DFT results

GaSb (space group Pa-3) by DFT-PBEsol → density 6.114 g/cm³, mean distance to the nearest neighbour 2.643 Å, lattice constant a 7.465 Å, shortest distance from Ga to another atom 2.643 Å [expt.: GaSb (F-43m): density 5.619 g/cm³ (single crystal, 293 K)]
LiInOTe (space group Pmm2, no. 25), -2.25% biaxial strain in the (001) plane by DFT-PBE → lattice constant a 3.673 Å, lattice constant b 4.045 Å, lattice constant c 5.900 Å, density 5.026 g/cm³, mean distance to the nearest neighbour 2.306 Å, strain normal to the (001) plane 4.016 %